Calculated properties

Task: estimate the PBE+U result for Al substituting for Ti (site 1 of 2) in HfZrTi2O8 in Cm (1 in 6).
Answer: net spin magnetisation per cell 1 μ_B and largest single-site spin moment (m_max) 0.233 μ_B

Task: estimate the r²SCAN+D3(BJ) result for a neutral Ga-on-Mg antisite in Mg2GaAl3O8 in R-3m (28-atom cell) (remark: doubtful).
Answer: net spin magnetisation per cell 0.440 μ_B and largest single-site spin moment (m_max) 0.065 μ_B

Q: What does PBE+D3(BJ) give for the (101̄0) surface plane of layered hexagonal AlN in P6₃/mmc, no. 194 (11.5 Å thick) (remark: doubtful: it includes the strain energy of another functional's geometry)?
A: The surface energy per unit area is 2.32 J m⁻².

Task: estimate the r²SCAN result for the (001) surface of tetragonal scheelite BiVO4 in I41/a (8.7 Å film).
Answer: calculated E_gap 2.22 eV

Task: estimate the DFT-LDA result for NbWMo2Te8 in P-6m2.
Answer: mean density of states in a window of roughly ±0.4 eV centred on EF 0.279 states/eV per atom

Task: estimate the GGA-PBE result for the (111) surface of L12 PdCu3 in Pm-3m (8.6 Å film).
Answer: surface energy per unit area 1.33 J m⁻²

Q: What does r²SCAN give for NbZrTiN3 in Fmm2?
A: The volume is 10.9 A^3/atom.

Q: What does HSE06@PBE give for HfSnO₄ in P2₁/m, no. 11?
A: The calculated E_gap is 4.58 eV.

Task: estimate the HSE result for Ga4PN3 in P-43m.
Answer: calculated largest energy gap near the Fermi level 0.753 eV and calculated electronic gap between occupied and empty levels 0.753 eV

Task: estimate the r²SCAN result for C substituting for N (site 3 of 4) in GaIn3N4 in P3m1 (25% C) (remark: doubtful).
Answer: net spin magnetisation per cell 0.268 μ_B and largest single-site spin moment (m_max) 0.130 μ_B

Q: What does r²SCAN give for the (110) surface of CoNiCu in I4mm (3.5 Å film) (remark: doubtful: it includes the strain energy of another functional's geometry)?
A: The surface energy per unit area is 2.15 J m⁻².

Q: What does GFN1-xTB (tight binding) give for Si3Ge in Cc?
A: The mean density of states in a window of roughly ±0.4 eV centred on EF is 0.183 states/eV per atom and the ΔE_mix vs. Ia3̄ Si and Ia3̄ Ge is -75.52 meV/atom.